Simulation summary

Calculations on ScHf7 (space group Immm) with r2SCAN meta-GGA yield a Hf–Hf nearest-neighbor distance of 2.98 Å and a Sc–Sc nearest-neighbor distance of 3.12 Å.

Calculations on SrGaOsO6 (space group P312) with r2SCAN meta-GGA yield a minimum osmium–oxygen bond distance d_min of 1.88 Å, a minimum gallium–oxygen bond distance d_min of 1.97 Å and a minimum strontium–oxygen bond distance d_min of 2.55 Å.

Calculations on Mo3Co2N (space group P4_132) with r2SCAN meta-GGA yield a minimum molybdenum–nitrogen bond distance d_min of 2.08 Å and a Co–Co nearest-neighbor distance of 2.45 Å.

Calculations on LiNbO3-type LiOsO3 with r2SCAN meta-GGA yield a minimum lithium–oxygen bond distance d_min of 1.94 Å and a minimum osmium–oxygen bond distance d_min of 1.94 Å.

With r2SCAN+rVV10, we obtain for GaSBr (space group Pmn2_1) a minimum gallium–bromine bond distance d_min of 2.28 Å and a minimum gallium–sulfur bond distance d_min of 2.31 Å.

Calculations on Cr3AlC2 (space group P63/mmc) with r2SCAN meta-GGA yield a minimum chromium–carbon bond distance d_min of 1.97 Å and a minimum chromium–aluminum bond distance d_min of 2.74 Å.

Calculations on Y2MgC (space group P6_3/mmc) with r2SCAN meta-GGA yield a minimum yttrium–carbon bond distance d_min of 2.47 Å and a Mg–Mg nearest-neighbor distance of 3.58 Å.

Calculations on La4Ir3Ga (space group Pmm2) with r2SCAN meta-GGA yield a minimum iridium–gallium bond distance d_min of 2.59 Å and a minimum lanthanum–iridium bond distance d_min of 2.84 Å.

Calculations on FeRuIr (space group Imm2) with r2SCAN meta-GGA yield a minimum iron–ruthenium bond distance d_min of 2.63 Å and a minimum ruthenium–iridium bond distance d_min of 2.63 Å.

Calculations on C10H14AgNO6S (space group P21) with r2SCAN+rVV10 yield a minimum oxygen–hydrogen bond distance d_min of 0.97 Å, a minimum nitrogen–hydrogen bond distance d_min of 1.01 Å, a minimum carbon–hydrogen bond distance d_min of 1.08 Å, a C–C nearest-neighbor distance of 1.37 Å, a minimum carbon–nitrogen bond distance d_min of 1.38 Å and a minimum oxygen–sulfur bond distance d_min of 1.45 Å.

Calculations on SrMg2Au2In (space group P-3m1) with r2SCAN meta-GGA yield a minimum magnesium–gold bond distance d_min of 2.73 Å, a minimum magnesium–indium bond distance d_min of 2.99 Å and a minimum strontium–gold bond distance d_min of 3.41 Å.

With r2SCAN meta-GGA, we obtain for PuAm6O12 (space group R-3) a minimum plutonium–oxygen bond distance d_min of 2.18 Å and a minimum americium–oxygen bond distance d_min of 2.26 Å.

With r2SCAN meta-GGA, we obtain for Ca2RhGa2 (space group C2/m) a minimum rhodium–gallium bond distance d_min of 2.50 Å, a minimum calcium–gallium bond distance d_min of 3.03 Å and a minimum calcium–rhodium bond distance d_min of 3.11 Å.

Calculations on Cu3O2F2 (space group P2_1/c) with r2SCAN+U yield a minimum copper–oxygen bond distance d_min of 1.89 Å and a minimum copper–fluorine bond distance d_min of 1.97 Å.

With r2SCAN+rVV10, we obtain for C6H17Cl3GeO2P2 (space group P-1) a minimum hydrogen–oxygen bond distance d_min of 1.05 Å, a minimum hydrogen–carbon bond distance d_min of 1.09 Å, a minimum phosphorus–oxygen bond distance d_min of 1.51 Å and a minimum germanium–chlorine bond distance d_min of 2.32 Å.

With r2SCAN meta-GGA, we obtain for Sr2Ag12Zn5 (space group R-3m) a Zn–Zn nearest-neighbor distance of 2.64 Å, a minimum silver–zinc bond distance d_min of 2.68 Å and a minimum strontium–silver bond distance d_min of 3.35 Å.